DFT results

- Cd3Zn2STe4 in Cm, -3.6% biaxial strain in the (010) plane: HISS atomic volume 28.8 Å³ per atom